First-principles data

Q: What does DFT (r2SCAN) give for tin-119 Mössbauer spectra of Pd6Sn2S in P-62m, #189?
A: The Sn isomer shift δ (vs. CaSnO3 or SnO2) is 1.62 mm/s, the Sn Mössbauer ΔEQ is -1.27 mm/s, the Sn-site Vzz is 15.3 ×10²¹ V/m² and the asymmetry parameter of the electric field gradient at Sn is 0.00.

Task: estimate the DFT (r2SCAN) result for Mg2Pd2Zn3 in C2/m, #12.
Answer: volume-normalised absorption cross-section of a small spherical particle in water over 400–700 nm 19 μm²/μm³ and volume-normalised absorption cross-section of a small spherical particle in water over 700–1350 nm 4.3 μm²/μm³

Q: What does r2SCAN+rVV10 shifted to the HSE06 gap give for C18H10Cl2N4O4 in P-1, #2?
A: The photon energy hν at the 1 per micron onset of direct absorption is 4.47 eV, the calculated excess of the optical onset over the energy gap is 0.47 eV, the photon energy hν at the 10 per micron onset of direct absorption is 4.55 eV, the absorption coefficient at 589 nm from direct transitions is 0.00 per μm and the ideal solar conversion efficiency of a 0.5 micron thick PV cell without phonon-assisted absorption is 0.0 %.

Q: What does r2SCAN+rVV10 shifted to the HSE06 gap give for RbK3Te2 in P-4m2, #115?
A: The photon energy hν at the 1 per micron onset of direct absorption is 3.03 eV, the calculated excess of the optical onset over the energy gap is 0.16 eV, the photon energy hν at the 10 per micron onset of direct absorption is 3.65 eV, the absorption coefficient at 589 nm from direct transitions is 0.00 per μm and the ideal solar conversion efficiency of a 0.5 micron thick PV cell without phonon-assisted absorption is 4.1 %.

Q: What does DFT (r2SCAN) give for half-Heusler MgCuSb?
A: The L* value is 74, the a* value is -1, the b* value is -5 and the C* (CIELAB color) is 5.

Task: estimate the DFT (r2SCAN) result for Ca2NiN2 in I4/mmm, #139.
Answer: 3d orbital population per Ni atom (occupied states) 8.4, Ni 3d-band center vs. VBM (occupied states) -2.37 eV, 2p orbital population per N atom (occupied states) 4.6 and N 2p-band center vs. VBM (occupied states) -2.15 eV

Q: What does DFT (r2SCAN) give for Ta5NbC4 in C2/m, #12?
A: The interband contribution to ε2 at 0.5 eV is 50, the interband contribution to ε2 at 0.75 eV is 41, the interband contribution to ε2 at 1 eV is 30, the interband contribution to ε2 at 1.25 eV is 27, the interband contribution to ε2 at 1.5 eV is 27 and the interband contribution to ε2 at 2 eV is 22.

Task: estimate the DFT (r2SCAN) result for Mg2Pd2Au7 in Immm, #71.
Answer: plasma frequency 5.12 eV, Fermi-surface rms average of vF 8.48 ×10⁵ m/s, ρ·λ 16.9 ×10⁻¹⁶ Ω m², ħω_p,min 4.53 eV, maximum plasma energy ħω_p 5.81 eV and product of resistivity and electron mean free path along the most favourable axis 13.1 ×10⁻¹⁶ Ω m²

Task: estimate the DFT (r2SCAN) result for ScNiAl2 in Cmcm, #63.
Answer: interband contribution to ε2 at 0.5 eV 34, interband contribution to ε2 at 0.75 eV 27, interband contribution to ε2 at 1 eV 18, interband contribution to ε2 at 1.25 eV 38, interband contribution to ε2 at 1.5 eV 30 and interband contribution to ε2 at 2 eV 19

Q: What does DFT (r2SCAN) give for KLiPu2O4 in Cmcm, #63?
A: The effective electron mass in the a direction is 0.99 m0, the effective electron mass in the b direction is 2.4 m0 and the conduction-band effective mass along c is 17 m0.

Task: estimate the DFT (r2SCAN) result for Y11Ni4Zn9 in Cmmm, #65.
Answer: density of states at the Fermi energy 0.69 per eV per atom

Q: What does DFT (r2SCAN) give for La3SmN4 in P2/c?
A: The electron effective mass is 0.31 m0.

Task: estimate the DFT (r2SCAN) result for Ba2EuSbO6 in Fm-3m.
Answer: ρ_calc 6.93 g/cm³
As measured, it has a density of 6.996 g/cm³.

Task: estimate the r2SCAN+rVV10 result for AgGa2Te4 in P-42m, #111.
Answer: nearest-neighbour Ga–Te distance 2.62 angstrom and nearest-neighbour Ag–Te distance 2.74 angstrom

Task: estimate the DFT (r2SCAN) result for Sc4Pt2Al in R-3m, #166.
Answer: 3d orbital population per Sc atom (occupied states) 1.8, centroid of the occupied Sc 3d PDOS (EF = 0) -2.21 eV, 5d orbital population per Pt atom (occupied states) 8.9, centroid of the occupied Pt 5d PDOS (EF = 0) -4.03 eV, 3p orbital population per Al atom (occupied states) 2.7 and centroid of the occupied Al 3p PDOS (EF = 0) -2.54 eV

Task: estimate the DFT (r2SCAN) result for Th2Mn12P7 in P-6, #174.
Answer: calculated band gap with SOC 0.00 eV